DFT results

| compound | space group | theory | real part of the dielectric function at 633 nm | imaginary dielectric function ε_2(633 nm) |
|---|---|---|---|---|
| Rb2IrBr2Cl4 | I4/mmm, No. 139 | r²SCAN+rVV10 | 3.6 | 0.42 |
| Nb14WMo | Cmmm | r2SCAN meta-GGA | -2.8 | 22 |
| CaAg4Sb2 | R-3m, No. 166 | r2SCAN meta-GGA | 15 | 27 |
| La2YIn | P4/mmm, No. 123 | r2SCAN meta-GGA | -9.2 | 19 |
| Sc2TiPtN | P4/mmm, No. 123 | r2SCAN meta-GGA | 6.6 | 14 |
| RhAuZn2 | I4/mmm, No. 139 | r2SCAN meta-GGA | -5.1 | 14 |
| YRhPdSi2 | I-4m2 | r2SCAN meta-GGA | -6.4 | 14 |
| SrAgAuZn2 | Imm2 | r2SCAN meta-GGA | -17 | 11 |
| La2Zn4Ga3Ge | P-4m2, No. 115 | r2SCAN meta-GGA | 0.85 | 28 |
| NpMn2Ge2 | I4/mmm, No. 139 | r2SCAN meta-GGA | 5.5 | 19 |
| V5Cr | Cmmm, No. 65 | r2SCAN meta-GGA | 2.7 | 25 |
| Sc3Sb2Te | P63/mmc, No. 194 | r²SCAN+rVV10 | 9.0 | 9.4 |
| Sc4Ir2Pd | R-3m, No. 166 | r2SCAN meta-GGA | 0.57 | 20 |
| Ni2ZnGe | Fm-3m | r2SCAN meta-GGA | 2.5 | 9.1 |
| ScMnCoSi2 | I-4m2 | r2SCAN meta-GGA | 1.6 | 18 |
| Sc2Pd2Au | P4/mbm, No. 127 | r2SCAN meta-GGA | -1.5 | 13 |
| Y4ZnAl3 | P4/mmm, No. 123 | r2SCAN meta-GGA | -1.8 | 31 |
| ordered Sr0.25Ca0.75Sn3 | P4/mmm, No. 123 | r2SCAN meta-GGA | -32 | 20 |
| Y2AlGe2 | P4/mbm, No. 127 | r2SCAN meta-GGA | 9.7 | 26 |
| Zr6ZnIn | P4/mmm, No. 123 | r2SCAN meta-GGA | -4.9 | 23 |
| YIrZn2 | Pnma, No. 62 | r2SCAN meta-GGA | 3.5 | 17 |
| BaAu2Zn6 | P4/mmm, No. 123 | r2SCAN meta-GGA | -19 | 22 |
| Sc6WBi2 | P-62m, No. 189 | r2SCAN meta-GGA | -2.5 | 21 |
| EuBe2P2 | P-3m1, No. 164 | r2SCAN meta-GGA | 12 | 2.2 |